Task: estimate the r2SCAN meta-GGA result for Ge on Ga's site next to interstitial N in wurtzite GaN (space group P63mc) (in its lowest form at each charge) (remark: the pair may not be bound; not checked against measurements).
Answer: (+2/+1) double donor level above the valence band 0.64 eV, pressure coefficient of ε(+2/+1) − E_V -11 meV/GPa and d[E_C − ε(+2/+1)]/dP 47 meV/GPa

Task: estimate the r2SCAN meta-GGA result for an Rh atom inserted into amorphous Hf2Si2O5N2 (averaged over cells with only the lowest-energy site of each counted) (remark: not checked against measurements; a learned potential made the glass; charge or spin leaves the guest in some cells).
Answer: (+3/+2) triple donor level above the valence band 0.84 eV

Q: What does DD-r2SCAN give for Tc on Zr's site in monoclinic ZrO2 (space group P21/c) (net spin 3 μB at charge 0 and 2 μB at charge -1)?
A: The (0/-1) acceptor level above the valence band is 4.36 eV and the (0/-1) acceptor level below the conduction band is 1.65 eV.

Q: What does DD-RSH-CAM give for Li on the Ge site (LiGe) in cristobalite-like GeSe2 (space group I-42d, No. 122)?
A: The (+3/+1) transition level above the valence band is 0.52 eV and the (+3/+1) transition level below the conduction band is 2.33 eV.

Task: estimate the DD-r2SCAN result for the vacancy-B pair (VSi–BC) in 4H-SiC (space group P63mc, No. 186) (hexagonal-site C plus hexagonal-site Si, spin moment 0 μB at q = +1, 1 μB at q = 0) (remark: one charge is never the lowest (negative U); the same atoms are lower as another defect; the spin is unsure; it has rearranged away from the named sites).
Answer: (+1/0) donor level above the valence band 2.34 eV and (+1/0) donor level below the conduction band 1.16 eV

Task: estimate the r2SCAN with HSE06 band edges result for Ir on the Al site (IrAl) in ScAl7N8 (space group Cm, No. 8) (ordered compound, not a random alloy, Wyckoff site 2a, 4 × N at d_avg = 1.91 Å) (remark: spin-orbit coupling matters here, and is left out; less sure for a partly filled d or f shell; the host's gap may be too narrow).
Answer: (+2/+1) double donor level above the valence band 1.62 eV, (+2/+1) double donor level below the conduction band 3.73 eV, (+1/0) donor level above the valence band 2.47 eV, (+1/0) donor level below the conduction band 2.87 eV, (0/-1) acceptor level above the valence band 3.29 eV and (0/-1) acceptor level below the conduction band 2.06 eV

Q: What does HSEsol give for Na on Mg's site next to Na on Mg's site in MgO (space group Fm-3m) (in its lowest form at each charge) (remark: not checked against measurements)?
A: The (0/-1) acceptor level above the valence band is 0.50 eV, the pressure coefficient of ε(0/-1) − E_V is -1 meV/GPa and the d[E_C − ε(0/-1)]/dP is 64 meV/GPa.

Q: What does r2SCAN with HSE06 band edges + a hydrogenic model with r2SCAN's band mass give for Br on O's site in cubic SrTiO3 (space group Pm-3m) (remark: the host's gap is unsure; this method missed its lab check)?
A: The (+1/0) donor level above the valence band is 3.33 eV and the (+1/0) donor level below the conduction band is 0.00 eV.

Task: estimate the HSE06 hybrid DFT result for Pt on the Al site (PtAl) in YAl3N4 (space group Cm, No. 8) (ordered compound, not a random alloy, Wyckoff site 2a, 4 × N at d_avg = 1.95 Å) (remark: spin-orbit coupling matters here, and is left out; less sure for a partly filled d or f shell; the host's gap may be too narrow).
Answer: (+3/+2) triple donor level above the valence band 0.49 eV, (+3/+2) triple donor level below the conduction band 3.24 eV, (0/-1) acceptor level above the valence band 1.82 eV and (0/-1) acceptor level below the conduction band 1.91 eV

Q: What does G₀W₀@r2SCAN + r2SCAN relaxation energies give for H on the P site (HP) in InAl3P4 (space group P-43m, No. 215) (alloy with ordered site occupancies) (remark: the host's gap may be too narrow; not converged with the cell's size; not checked against measurements)?
A: The (+2/0) transition level above the valence band is 1.08 eV and the (0/-1) acceptor level above the valence band is 2.35 eV.

Task: estimate the r2SCAN+rVV10 with HSE06 band edges result for a Mo interstitial defect (Mo_i) in stibnite Sb2S3 (space group Pnma, No. 62) (remark: a lower state may be missing; less sure for a partly filled d or f shell; a charge may not be stable).
Answer: (-3/-4) transition level above the valence band 1.75 eV and (-3/-4) transition level below the conduction band 0.08 eV

Q: What does DD-r2SCAN give for As on C's site next to Be on C's site in C (space group Fd-3m) (in its lowest form at each charge)?
A: The (0/-1) acceptor level above the valence band is 2.25 eV, the pressure coefficient of ε(0/-1) − E_V is 7 meV/GPa and the d[E_C − ε(0/-1)]/dP is -1 meV/GPa.